Within r2SCAN+rVV10, the WC(11-20)/BiTaO4(010) interface is found to have a shortest distance across of 1.88 Å and an interface dipole of 1.75 eV.

Within r2SCAN+rVV10, the TiW(110) [bcc (110)]/MgAs4(100) interface is found to have a shortest distance across of 2.46 Å and an interface dipole of 0.16 eV.

the YPt2(100)/MoO3(100) interface was studied in r2SCAN+rVV10, where its shortest distance across equals 2.16 Å and its interface dipole equals -3.24 eV.

P-4m2 CdZnTe2(001) [zincblende (100)] on Pn-3m Cu2O(110) was studied in r2SCAN+rVV10, where its shortest distance across equals 1.94 Å.